Q: What does RPBE-D3//r²SCAN+rVV10 give for HBr adsorbed on dehydrated a-SiO2 with strained, exposed Si sites and a free OH density of 1.4 nm⁻² (coverage 0.69 per nm², intact) (remark: the same calculation in r2SCAN+rVV10 missed its lab check; one small patch, and a learned potential made the glass; the surface is metastable, as it has a lower form)?
A: The ΔE_ads (negative means binding) is -0.35 eV.

Q: What does r2SCAN give for an extra Mo atom in amorphous silicon oxycarbide with 9% C and no H (charge +1, mean over cells' lowest sites) (remark: this method missed its lab check; the glass is a bond-switching model)?
A: The distance from Mo to its nearest neighbor is 1.96 Å.

Task: estimate the LAK ΔSCF on r²SCAN geometries result for an O atom (neighbours Zn at 1.89 Å (which has 4 O), Zn at 1.91 Å (3 O), In at 2.07 Å (5 O); 2.46 Å from the defect) at an O vacancy (charge 0; the missing O was bonded to 1 In, 1 Ga and 1 Zn; nearest metals In at 1.4 Å, Ga at 1.6 Å, Zn at 2.3 Å, Zn at 2.8 Å and Zn at 3.0 Å) in InGaZnO4 (amorphous) (remark: not checked against measurements; a learned potential made the glass).
Answer: O 1s XPS binding energy shift vs. the mean over O atoms in the defect-free film -0.19 eV

Task: estimate the r²SCAN+rVV10//rev-vdW-DF2 result for SiCl3I/NiSi(111) with mixed Ni/Si termination (remark: the same calculation in rev-vdW-DF2 missed its lab check).
Answer: binding energy to the surface (negative if bound) -0.61 eV and formation energy relative to HCl(g), SiH4(g), HI(g) and H2(g) -3.75 eV

Q: What does r²SCAN+rVV10 give for the polar Pca2₁ phase of Hf0.5Zr0.5O2 with 6.25 cat.% La and compensating vacancies on 1.56% of O sites ((111) film at +1% biaxial strain, one quasi-random Hf15Zr15La2O63 cell, single domain, axis 1 the long one and 3 along the polarization as counted from fluorite) (remark: not checked against measurements)?
A: The effective piezoelectric coefficient d33,f of a clamped film along the film normal is -2.82 pm/V.

Task: estimate the PBEsol on rescaled r²SCAN geometries result for a self-supporting film (orientation (001), thickness 1.95 nm) of moly disilicide [I4/mmm] (15 atomic layers, both faces Si-terminated and cut 1.29 Å above the next Mo layer, 300 K, current along [110]) (remark: not checked against measurements).
Answer: ballistic-limit G/W 5.61 G₀/nm, ballistic electrical conductance divided by cross-section area 0.223 ×10¹⁵ S/m², ballistic conductance per unit area relative to bulk 1.83 and conductivity ratio σ/σ_bulk assuming equal, constant relaxation times 1.58

Task: estimate the CCSD(T)//PBE0-D3(BJ) result for the gas-phase reaction SiF3(NHiPr) → SiF3(NH2) + propene (remark: not checked against measurements).
Answer: ΔH(298 K) of reaction 64.5 kJ mol⁻¹

Q: What does binary-encounter-Bethe (BEB) theory on Hartree-Fock orbitals with an ωB97M-V threshold give for gaseous ZnMe2(SMe2) (name: (dimethyl sulfide)dimethylzinc) (remark: not checked against measurements)?
A: The electron-impact total ionization cross section (TICS) at 10 eV is 0.318 Å², the electron-impact total ionization cross section (TICS) at 12 eV is 1.06 Å², the electron-impact total ionization cross section (TICS) at 15 eV is 2.84 Å², the electron-impact total ionization cross section (TICS) at 20 eV is 6.84 Å², the electron-impact total ionization cross section (TICS) at 30 eV is 12.7 Å² and the electron-impact total ionization cross section (TICS) at 50 eV is 17.5 Å².

Q: What does rev-vdW-DF2//r²SCAN+rVV10 give for the reaction Mo(CO)5* + H2 → Mo(CO)4(H2)* + CO on amorphous Ta2O5 substrate (OH coverage 4.7 nm⁻²) on which Mo(CO)6 has reacted to give surface-bound Mo(CO)5 and free CO (1.27 nm² cell) (remark: not checked against measurements; one patch of a glass that a learned potential made; the adsorbed and transition states count from slightly different forms of the surface; the ligand could probably leave far faster unaided; the reference surface relaxed to a lower form; the saddle may be that of another motion; the slab has a lower form)?
A: The transition-state energy relative to the adsorbed state is 1.08 eV.

Q: What does HSE06 give for H interstitial in amorphous In-Zn-O (In:Zn = 1:5) (mean over 4 sites with 2 Zn around the site) (remark: a learned potential made the glass; not checked against measurements; a larger cell would probably lower r2SCAN's barrier at most sites)?
A: The min. single-hop energy barrier for hydroxyl formation from H bound to metal, charge state -1 is 1.11 eV.

Q: What does r²SCAN+rVV10 give for a surface Ti atom (bonded to 5 N, and to N of the adsorbate; 0.1 Å below the adsorbate-free surface's top heavy atom) beside intact adsorbed Hf(NMe2)4 on pristine TiN (100) facet (coverage 0.86 per nm²)?
A: The shortest Ti-N bond distance is 2.06 Å, the longest Ti-N bond distance is 2.21 Å and the r(Ti_surf–N_ads) is 2.39 Å.

Q: What does B2GP-PLYP-D3(BJ)//ωB97X-D3(BJ) give for dissociative electron attachment to gas-phase RuCl2(NH2) forming NH2⁻ and RuCl2 (remark: not checked against measurements)?
A: The thermochemical threshold Eth(0 K) is 1.67 eV.

Task: estimate the rev-vdW-DF2 result for the reaction Ru(tmm)(CO)3* → Ru(CO)3* + tmm* on Ru(0001) precovered with 3.8 NH per nm² (1.59 nm² cell, tmm: trimethylenemethane) (remark: this method missed its lab check on clean surfaces' barriers; the barrier may be too high, as the path starts above the reactants' lowest state; DFT didn't follow the whole path; the clean surface's value is doubtful).
Answer: change in apparent activation energy relative to the clean surface, both measured from the gas phase 0.97 eV

Q: What does transition-state theory on r²SCAN+rVV10 give for bis(ethylcyclopentadienyl)ruthenium adsorbed on a full inhibitor layer of (dimethylamino)trimethylsilane (bound by SiMe3(NMe2) + H* → SiC3H9* + C2H7N; 3.4 per nm²), less one molecule per cell, on OH- and H-passivated Si(100)-(2×1) with one of each on every dimer and the OH groups lined up on a single side of the row (1.18 nm² cell, gas at 10 Pa) (remark: not checked against measurements; with estimated vibrations)?
A: The base-10 logarithm of the equilibrium fractional coverage of the intact adsorbate at 250 °C, without reactions is -6.2.

Task: estimate the rev-vdW-DF2 result for the transition state for diffusion of O into the Ru/Si-terminated CsCl-type RuSi(110) surface (1.4 O atoms/nm², between its most stable site up to 2.15 Å deep and that 2.15 to 4.3 Å deep).
Answer: Δr_max (host atoms) 0.77 Å and energy penalty for host lattice deformation 2.63 eV

Q: What does rev-vdW-DF2 give for CCF3* → CCF2* + F* on Ir(111) (remark: this method missed its lab check)?
A: The activation energy (Ea) relative to the adsorbed reactant state is 1.13 eV.